ScV$_{2}$B$_{6}$ [P6/mmm, no. 191] | HSEsol | density of electronic states g(E) within roughly 0.2 eV on either side of the Fermi level 0.249 states/eV per atom
GaO, (110) film, about 9 Å thick, with In for the outermost Ga | N12 (remark: doubtful: a missing or small moment may come from starting with too little spin, or none) | density of electronic states g(E) within roughly 0.2 eV on either side of the Fermi level 0.369 states/eV per atom
trirutile-type MgBi$_{2}$O$_{6}$, Sc incorporated on the Bi sublattice ($\mathrm{Sc_{Bi}}$), 1 in 8 | DFT (LDA) | total spin moment m$_{s}$ of the cell 0.000 μB | largest atomic spin magnetic moment 0.000 μB
3R beta-CuCNS, Mo incorporated on the Cu sublattice ($\mathrm{Mo_{Cu}}$), 1 in 8 | PBEsol+DMFT | maximum long-time d-shell magnetic moment in the paramagnetic phase 0.625 μB | maximum equal-time d-shell moment 1.540 μB
NiAl$_{2}$ [Fm-3m, no. 225] | rSCAN | average volume per atom 14.8 Å3/atom
B2 ScPd, In incorporated on the Pd sublattice ($\mathrm{In_{Pd}}$), 1 in 16 | hybrid DFT (HSE06) (remark: doubtful: it includes the strain energy of another functional's geometry) | substitution energy E$_{sub}$ 1.31 eV
IrCo$_{2}$Ni$_{2}$Al$_{5}$(110) surface [P4mm, no. 99], 4.1 Å film | DFT (r2SCAN) | spin polarization around the Fermi energy 0.30 % | largest atomic spin magnetic moment 1.666 μB
MgInAl [I4mm, no. 107], neutral In vacancy ($\mathrm{V_{In}}$), 27-atom cell, from the pure elements | DFT (r2SCAN) (remark: doubtful) | defect formation energy 0.54 eV
rhombohedral BiFeO$_{3}$, Y incorporated on the Bi sublattice ($\mathrm{Y_{Bi}}$), 1 in 8 | DFT (r2SCAN) | unit-cell edge length a 5.554 Å | c lattice constant 13.82 Å | mean dopant–neighbour distance over the 6 closest atoms 2.327 Å | relative variation of the volume per atom -1.163 %
Sc$_{3}$Ir$_{2}$Ga$_{3}$ [P31m, no. 157], neutral antisite Ir on the Sc sublattice ($\mathrm{Ir_{Sc}}$), 24-atom cell, from the pure elements | DFT (r2SCAN) | defect formation energy 1.31 eV
Sr$_{2}$NiCuAs$_{2}$ [P-6m2, no. 187], neutral antisite Cu on the As sublattice ($\mathrm{Cu_{As}}$) (next to 3 Ni), 24-atom cell, from the pure elements | DFT-PBEsol (remark: doubtful) | defect formation energy 3.07 eV
WCr$_{2}$ [Fd-3m, no. 227], neutral W vacancy ($\mathrm{V_{W}}$), 24-atom cell, Cr-rich | AM05 (remark: doubtful: it includes the strain energy of another functional's geometry) | defect formation energy 4.13 eV
SbAs2Se6 [C2/c], (110) surface, 15.8 Å film | hybrid DFT (HSE06) (remark: doubtful) | density of electronic states g(E) within roughly 0.2 eV on either side of the Fermi level 0.173 states/eV per atom
Ta$_{5}$Mo(10-10) surface [P-3m1, no. 164], 12.0 Å film | r2SCAN+SOC | density of electronic states g(E) within roughly 0.2 eV on either side of the Fermi level 1.231 states/eV per atom
Ti$_{2}$WAl(110) surface [P4/mmm, no. 123], 4.6 Å film | r2SCAN+rVV10 | WF 4.54 eV
Tl$_{2}$O$_{2}$ClBr [Pmm2, no. 25], two-dimensional crystal, 3 layers | MS1 | electron band mass 0.31 m0